compound; space group; functional; formation energy [eV per atom]
tetragonal Br₈PdPt; I4̄; r²SCAN+rVV10; -0.30